First-principles data

| Crystal | Case | Method | Remark | Result |
|---|---|---|---|---|
| amorphous SiO2 with 4.1 OH per nm² | reaction O-H* + SiH(NMe2)3 → O-SiH(NMe2)2* + HNMe2 (SiH(NMe2)3 = tris(dimethylamino)silane) at a full inhibitor layer of (dimethylamino)trimethylsilane (bound by SiMe3(NMe2) + H* → SiC3H9* + C2H7N; 2.8 per nm²), 1.45 nm² cell, gas at 10 Pa | transition-state theory on HSE06-D3(BJ)//r2SCAN+rVV10 | not checked against measurements; a higher saddle may lie on the way; an unconfirmed saddle; one patch of a glass that a learned potential made; the by-product is still bonded; the slab has a lower form; with estimated vibrations | log10 of the rate constant of the reverse reaction in s⁻¹ at 250 °C 7.2 |
| bare TiN(100) slab | reaction [C2H3O2]* + MoF6 → F* + [C2H3O2]MoF5* at a full inhibitor layer of acetic acid (bound by AcOH → C2H3O2* + ½ H2; 5.6 per nm²), less one molecule per cell,, at a gas pressure of 10 Pa, in a 1.78 nm² simulation cell | transition-state theory on rev-vdW-DF2//r2SCAN+rVV10 | not checked against measurements; other bonds change too; with estimated vibrations | log10 of the rate constant of the reverse reaction in s⁻¹ at 400 °C 10.6 |
| non-crystalline Al2O3 with 7.2 surface OH groups per square nanometer | reaction O-H* + Mo(NMe2)4 → O-Mo(NMe2)3* + HNMe2 (Mo(NMe2)4 = tetrakis(dimethylamido)molybdenum) at a full inhibitor layer of bis(dimethylamino)dimethylsilane (bound by SiMe2(NMe2)2 + H* → SiC4H12N* + C2H7N; 1.8 per nm²), less one molecule per cell,, at a gas pressure of 10 Pa, in a 1.11 nm² simulation cell | transition-state theory on HSE06-D3(BJ)//r2SCAN+rVV10 | not checked against measurements; an unconfirmed saddle; one patch of a glass that a learned potential made; the slab has a lower form; with estimated vibrations | log10 of the rate constant of the reverse reaction in s⁻¹ at 250 °C 7.4; log10 of the reaction probability at 250 °C -2.8 |
| OH-covered wurtzite CoO(0001) (5.7 bridging OH/nm²) as a model for the native oxide on Co | reaction O-H* + Hf(NEtMe)4 → O-Hf(NEtMe)3* + HNEtMe (Hf(NEtMe)4 = tetrakis(ethylmethylamido)hafnium), at a gas pressure of 10 Pa, in a 1.40 nm² simulation cell | transition-state theory on rev-vdW-DF2//r2SCAN+rVV10 | this method missed its lab check on sticking probabilities; this method nearly closes the oxide's gap | log10 of the rate constant of the reverse reaction in s⁻¹ at 250 °C 4.0; log10 of the reaction probability at 250 °C 0.0 |